Calculated properties

crystal & symmetry & case & functional & remark & result \\
\hline
TiRhCuAl & F-43m & - & PBEsol & - & lowest Γ-point phonon frequency excluding acoustic modes (imaginary reported as negative) 116.7 1/cm \\
wakefieldite (yttrium orthovanadate) & - & shear strain of +1.5% between the [001] and [100] directions & PBEsol & - & lowest Γ-point phonon frequency excluding acoustic modes (imaginary reported as negative) 88.61 1/cm \\
MgAg2SnSe4 & I-42m & +1% biaxial strain parallel to (100) & HSE06 & - & lowest Γ-point phonon frequency excluding acoustic modes (imaginary reported as negative) 38.39 1/cm \\
wurtzite cadmium oxide & P63mc & - & PBEsol & - & lowest Γ-point phonon frequency excluding acoustic modes (imaginary reported as negative) 55.00 1/cm; mean phonon thermal conductivity κ_ph at a temperature of 300 K 14.14 W m-1 K-1; κ_lat ⊥ c at 300 K 12.04 W m-1 K-1; c-axis component of the lattice thermal conductivity tensor at 300 K 18.33 W m-1 K-1; directionally averaged lattice thermal conductivity at 300 K without isotope scattering 14.66 W m-1 K-1 \\
KCoSe2 & R3m & - & r²SCAN & - & lowest Γ-point phonon frequency excluding acoustic modes (imaginary reported as negative) 104.4 1/cm \\
HfZn7 & Fm-3m & - & PET-OMat-S (machine-learned potential) & - & lowest Γ-point phonon frequency excluding acoustic modes (imaginary reported as negative) -51.80 1/cm \\
Ba2Au2CoO2Se2 & I4/mmm & cell parameters taken from Ba2Ag2CoO2Se2 & r²SCAN & doubtful: a control may not isolate what it is meant to, or may not be quite as described & lowest Γ-point phonon frequency excluding acoustic modes (imaginary reported as negative) -65.47 1/cm \\
ScHfZr2 & Cmmm & - & PET-MAD-S 1.6 (machine-learned potential) & - & lowest Γ-point phonon frequency excluding acoustic modes (imaginary reported as negative) 68.77 1/cm \\
Ba2IrZnN & P4/mmm & - & r²SCAN & - & lowest Γ-point phonon frequency excluding acoustic modes (imaginary reported as negative) 33.35 1/cm \\
IST & Immm & - & HSE06 & - & lowest Γ-point phonon frequency excluding acoustic modes (imaginary reported as negative) 46.06 1/cm \\
barium metaplumbate & R3m & - & PBEsol & - & lowest Γ-point phonon frequency excluding acoustic modes (imaginary reported as negative) 37.88 1/cm \\
YCuMg5 & P4/mmm & - & PBEsol & - & lowest Γ-point phonon frequency excluding acoustic modes (imaginary reported as negative) 105.4 1/cm \\